First-principles data

[PBE] AgCrTeO6 (space group P312): formation energy = -1.0 eV per atom
[r2SCAN+rVV10] LiBiTe2 (space group R-3m, #166): formation energy = -0.6 eV per atom
[r2SCAN+rVV10] RbCuPdSe5 (space group P21/m, #11): formation energy = -0.5 eV per atom
[r2SCAN+D4] Nb3Br7 (space group I4/mmm, #139): formation energy = -1.1 eV per atom